Compound, Space group, Method, Result
Ga1 Ir2 Ti3, #123, r2SCAN, N(EF) 0.62 per eV per atom
Li4 Ni1 O6 Ru1, #5, HSE06, calculated band gap 2.43 eV
Ti4CoIn3, P4/mmm, r2SCAN, Fermi-level DOS projected onto Ti 3d orbitals (per eV per Ti atom) 1.20; Fermi-level DOS projected onto Co 3d orbitals (per eV per Co atom) 0.35; Fermi-level DOS projected onto In 5s orbitals (per eV per In atom) 0.011; Fermi-level DOS projected onto In 5p orbitals (per eV per In atom) 0.13
TlICl4, Fddd, r²SCAN+rVV10, conduction-band effective mass 0.80 mₑ
CaPd2Al2, P4/nmm, r2SCAN, average Bader charge of Ca 1.44 e; average Bader charge of Pd -2.22 e; average Bader charge of Al 1.51 e
Na2Cu2PaSe4, C2/m, r2SCAN, modulus of the Pa atomic spin moment with SO coupling 0.88 Bohr magnetons
Ga2 Mg3 Sr2, #12, r2SCAN, compression modulus 34 GPa
C7H8S, #14, r²SCAN+rVV10, EFG tensor eigenvalue Vzz for S -25.0 ×10²¹ V/m²; quadrupole asymmetry parameter for sulfur 0.64; magnitude of CQ(S) 42.0 MHz; maximum sulfur nuclear quadrupole resonance (NQR) frequency 22.4 MHz
wurtzite MgSe, P63mc, r²SCAN+SOC, split-off energy Δso 0.38 eV; energy separation of the spin-split valence bands 1 meV; valence-band spin-splitting constant 0.07 eV Å; SOC-induced conduction-band spin splitting 0.00 meV
Si1 Zr5, #65, r2SCAN, zirconium 4d occupation number per atom 3.1; occupied Zr 4d band center relative to the Fermi level -1.46 eV; silicon 3p occupation number per atom 3.0; occupied Si 3p band center relative to the Fermi level -3.09 eV
H6 Ir1 Li1 Sr1, #216, r2SCAN, average Bader charge of Li 0.92 e; average Bader charge of Sr 1.53 e; average Bader charge of Ir -0.08 e; average Bader charge of H -0.39 e
C13H8BrNO3S, #2, r²SCAN+rVV10, "nitrogen 2p occupation number per atom 1.9; nitrogen 2p band centre (filled states only, valence band top at zero) -8.00 eV; sulfur 3p occupation number per atom 3.7; sulfur 3p band centre (filled states only, valence band top at zero) -3.22 eV; bromine 4p occupation number per atom 4.9; bromine 4p band centre (filled states only, valence band top at zero) -2.34 eV"